{"compound": "trigonal Ba2SrSi6N2O12", "space_group": "P3", "system": "under 12 GPa pressure", "method": "r2SCAN", "relative volume variation [%]": -11.37}
{"compound": "trigonal In2SSe2", "space_group": "P3m1", "system": "under 1.5 GPa pressure", "method": "PBE+D3(BJ)", "relative volume variation [%]": -3.667}
{"compound": "α-LiH2N", "space_group": "I-4", "system": "under 2 GPa pressure", "method": "PBEsol", "relative volume variation [%]": -5.980}
{"compound": "tetragonal BaCaZr2O6", "space_group": "P4/mmm", "system": "under 2.5 GPa pressure", "method": "PBE", "relative volume variation [%]": -1.575}
{"compound": "hexagonal Na5LiSe6", "space_group": "P-62m", "system": "under 1.5 GPa pressure", "method": "PBEsol", "relative volume variation [%]": -5.048}
{"compound": "Sn3SiC2", "space_group": "P3m1", "system": "at 8 GPa", "method": "rVV10", "relative volume variation [%]": -10.47}
{"compound": "trigonal Ta2Re2SeTe7", "space_group": "P3m1", "system": "under 1.5 GPa pressure", "method": "r²SCAN+rVV10", "relative volume variation [%]": -3.549}
{"compound": "β-elemental tin", "space_group": "I41/amd", "system": "under 2 GPa pressure", "method": "PBEsol", "relative volume variation [%]": -3.210}